amorphous HfO2 with 6.7 OH per nm², tetrakis(dimethylamido)hafnium adsorbed on a full inhibitor layer of p-toluidine (bound by toluidine + OH* → C7H8N* + H2O; 4.2 per nm²), less one molecule per cell,, 1.19 nm² cell by optB88-vdW//r2SCAN+rVV10 (remark: not checked against measurements; one patch of a glass that a learned potential made) => molecular E$_{ads}$, negative for exothermic adsorption -1.17 eV